DFT results

orthorhombic Ge₂Si₃ (space group Imma), neutral native Si interstitial, Ge-rich environment, 50 atoms per supercell
functional: BLYP
remark: doubtful: it includes the strain energy of another functional's geometry
formation energy E_f: 5.2 eV

monoclinic AgGaOS (space group P2₁/c), (110) face, d_slab = 9.2 Å
functional: r2SCAN meta-GGA
EA: 4.1 eV

orthorhombic Ca₂Zn₃InGa₄ (space group C222), Na at the Ca position, site fraction 1/6
functional: r2SCAN meta-GGA
lattice parameter along the a axis: 5.941 Å
length of lattice vector b: 5.960 Å
unit-cell parameter c: 11.20 Å
average distance from the impurity site to the 16 nearest atoms: 3.362 Å
relative change in volume per atom: 0.200 %

trigonal TiSnSSe₃ (space group P3m1), neutral Se antisite on the S site (next to 3 Ti), 36-atom supercell, elemental reference states
functional: MACE-MPA-0+D3(BJ) (machine-learned potential)
formation energy E_f: 0.3 eV

orthorhombic SrCaPt₂Al₆ (space group Amm2)
functional: r2SCAN meta-GGA
Ca–neighbour distance averaged over the 16 closest atoms: 3.378 Å

hexagonal PtAg₅ (space group P-62m), (10-10) face, d_slab = 4.3 Å
functional: HSE06 hybrid DFT
mean density of states in a window of roughly ±0.2 eV centred on EF: 0.269 states/eV per atom

rhombohedral SrMg₂Ag₂Sn₂ (space group R-3m), (10-10) face, d_slab = 4.1 Å
functional: HSE06 hybrid DFT
calculated bandgap energy: 0.0 eV

tetragonal Cr₂CoB₂ (space group P4/mbm), neutral Co vacancy, simulation box of 40 atoms
functional: HSE06 hybrid DFT
mean density of states in a window of roughly ±0.4 eV centred on EF: 0.180 states/eV per atom
near-EF spin polarization: 16.29 %
net spin magnetisation per cell: 37.96 Bohr magnetons
largest atomic spin magnetic moment: 1.962 Bohr magnetons

tetragonal Co₃Zn (space group P4/mmm), (110) face, d_slab = 3.6 Å
functional: HSE06 hybrid DFT
remark: doubtful: the cells may be in different spin or electronic states, so their differences needn't come from the stated change
magnetization M: 1.4 Bohr magnetons per atom

triclinic Fe₃Al₂Si₃ (space group P-1), Te at the Al position (13-fold site), site fraction 1/8
functional: GGA-PBEsol
calculated energy separation between the highest filled and lowest empty states: 0.000 eV

tetragonal CaMgIn (space group I4/mmm), Cd at the Mg position, site fraction 1/10
functional: SevenNet-0 (machine-learned potential)
substitution energy E_sub: -0.2 eV

Co4N (space group Pm-3m), Mg substituting for Co (12-fold site), 3.12% Mg
functional: PBEsol+DMFT
largest paramagnetic-state d-shell local moment at long times: 1.747 Bohr magnetons
largest unscreened (instantaneous) d-shell local moment: 1.920 Bohr magnetons

YPo (space group Fm-3m), (10-10) surface, 3.8 Å film
functional: HSE06 hybrid DFT
mean density of states in a window of roughly ±0.2 eV centred on EF: 0.645 states/eV per atom

triclinic W₂Se₃Te (space group P1), Sb at the Se position (site 6 of 6), site fraction 1/12
functional: HSE06+D3(BJ)
calculated maximum gap around the Fermi energy: 0.886 eV
calculated energy separation between the highest filled and lowest empty states: 0.000 eV

CrAsSe (space group Pca21), neutral Cr-on-Se antisite, 24-atom cell
functional: MS0
calculated energy separation between the highest filled and lowest empty states: 0.000 eV

cubic RhZnSb (space group F-43m), (110) face, d_slab = 12.8 Å
functional: r2SCAN meta-GGA
mean nearest-neighbour distance: 2.571 Å
film thickness (nucleus to nucleus): 10.91 Å
shortest interatomic distance d_min: 2.498 Å

Hf2RhAu3 (space group P4mm), Sc substituting for Hf (next to 6 Au and 4 Rh), 1 in 8
functional: HSE06 hybrid DFT
mean density of states in a window of roughly ±0.4 eV centred on EF: 0.326 states/eV per atom

tetragonal Y₂Pt₄Ge₃Si (space group P-4m2)
functional: r2SCAN meta-GGA
lattice parameter along the a axis: 4.258 Å
unit-cell parameter c: 9.987 Å

Ba6MoWO12 (space group R-3)
functional: GGA-PBEsol
G_VRH: 22.80 GPa
Hill-averaged Young's modulus: 62.99 GPa
C11: 129.8 GPa
C12: 67.26 GPa
C13: 72.44 GPa
C33: 115.4 GPa

hexagonal Au₂Sn₃ (space group P6₃/mmc), (0001) face, d_slab = 13.1 Å
functional: r2SCAN meta-GGA
surface formation energy: 0.5 J/m^2

orthorhombic Fe₄Co₂PtNi₉ (space group Pmmm)
functional: r2SCAN meta-GGA
heat of formation: -0.1 eV atom⁻¹

Mn3Co (space group Fm-3m), (110) surface, 6.0 Å film
functional: r2SCAN+rVV10
remark: doubtful
near-EF spin polarization: -28.07 %

CaCu2O3 (space group Pmmn), (100) surface, 8.1 Å film
functional: PBEsol+U
EA: 4.0 eV

tetragonal Sc₂Ni₄GaGe₃ (space group P-4m2), In at the Ge position (4-fold site), site fraction 1/12
functional: DFT-LDA
remark: doubtful: it includes the strain energy of another functional's geometry
substitution energy E_sub: 1.1 eV